First-principles data

[PBEsol] RuNi2Si6 (No. 71): theoretical band gap = 0.00 eV
[HSE03] w-boron nitride (No. 186): theoretical band gap = 6.26 eV; vs lab value: BN (hexagonal, P63/mmc): band gap = 5.95 eV
[HSE06@PBE] sodium yttrium chloride (No. 148), (11-20) slab, 3.5 Å slab: theoretical band gap = 5.76 eV
[optB88-vdW] W2MoSi6 (No. 21): theoretical band gap = 0.00 eV
[HSE03] thallium bismuth selenide (No. 166), (11-20) slab, 4.3 Å slab: theoretical band gap = 2.13 eV
[HSE06@PBE] 3C-aluminum nitride, (110) slab, 18.5 Å slab: theoretical band gap = 4.16 eV; vs lab value: bulk AlN (zinc blende, F-43m): band gap = 5.34 eV (indirect)
[LDA+U] zinc-blende ZnSe (No. 216), (110) slab, 8.1 Å slab: theoretical band gap = 1.87 eV; vs lab value: ZnSe (F-43m): band gap = 2.7 eV (p-type)
[PBE0@PBE] antimony sulfide (No. 62): theoretical band gap = 2.34 eV; vs lab value: band gap = 1.62 eV
[HSE06@PBE] K3P (P63/mmc), (0001) surface, 20.3 Å film: theoretical band gap = 0.80 eV
[PBE] tetragonal zirconium dioxide: theoretical band gap = 4.06 eV; vs lab value: band gap = 5.8 eV (tetragonal)
[r2SCAN] CdSnHg2Te2S2 (No. 123): theoretical band gap = 0.00 eV
[HSEsol] Cd2HgS2Te (No. 156), (11-20) slab, 6.4 Å slab: theoretical band gap = 2.06 eV